formula & symmetry & case & method & isotropic HFCC for ¹³C [MHz] & dipolar ¹³C hyperfine coupling constant T (A∥ = a_iso + 2T) [MHz] & Voronoi spin population of the atom [electrons] \\
\hline
4H-carborundum & P63mc & C antisite on the Si site next to a H interstitial, 4H polytype, charge 0, spin 1/2, on the hexagonal site of Si, about Cs symmetry, nucleus: C with 4 Si at 1.88 to 1.89 Å, 4.35 Å from the atom with the most spin, mean of 2 alike & PBEsol on HSE06 geometries & 22.3 & 1.74 & 0.020 \\
carbon (C) & Fd-3m & Cu substitutional, charge +1, spin 1, about C3v symmetry, nucleus: C with 4 C at 1.52 to 1.55 Å, 3.92 Å from the atom with the most spin, mean of 6 alike & DD-PBE0 on HSE06 geometries & 12.4 & 2.44 & 0.035 \\